Compound & Symmetry & Case & Functional & Volume [Å³ per atom] \\
\hline
SrCaAsI & Pmm2 & +0.5% equibiaxial strain in (001) & DFT (PBEsol) & 43.3 \\